DFT results

Formula  System  Method  Remark  Result
Pt(MeCp)Me3 adsorbed on bare TiN(100)  coverage 0.86 per nm², intact  r²SCAN+rVV10  partly dissociated, with a bond stretched by over 18%  q_ads (Bader, net) -1.24 e; Φ(with adsorbate) − Φ(without adsorbate) 0.65 eV
α-cristobalite SiO2(101) slab with single (Q3) silanols at a coverage of 4.9 nm⁻²  Mo atom (in C10H23MoN3; bonded to 3 N, and to O of the surface) of the adsorbed product of the step O-Mo(NtBu)2(NMe2)* + O → O-Mo(NtBu)2(NMeCH2)* + OH (earlier: Mo(NtBu)2(NMe2)2 binds at O-H and loses NMe2 as HNMe2), adsorbed at an areal density of 0.61/nm²  HSE06 ΔSCF on r²SCAN+rVV10 geometries  its lab check passed, but had no case like this; its calibration, in a metal, may not carry over; the product may have lower forms; about the mean of a spin-split line; less sure for a transition metal in a compound  EB(Mo 3d5/2) (adsorbate-free surface E_vac = 0, calibrated to one experimental line) 235.97 eV
RuCpEt(CO)2 adsorbed on bare RuO2(110)  coverage 0.85 per nm², intact  rev-vdW-DF2  the same calculation in r2SCAN+rVV10 missed its lab check  adsorption energy E_ads (negative = exothermic) -1.67 eV
silicon-I  H_i–C_i pair, charge 0, C1 symmetry, local vibrational mode: the 5th highest of 7  r²SCAN  -  fractional contribution of the defect's carbon atom to the kinetic energy of the mode 0.69; fractional contribution to the mode kinetic energy from a Si neighbour 1.83 Å away from the C of the defect 0.13; fractional contribution to the mode kinetic energy from a Si neighbour 1.91 Å away from the C of the defect 0.08; fractional contribution to the mode kinetic energy from a Si neighbour 1.89 Å away from the C of the defect 0.05; fractional contribution of the defect's hydrogen atom to the kinetic energy of the mode 0.04; vibration angle of the defect's C atom from a ⟨111⟩ direction 12 °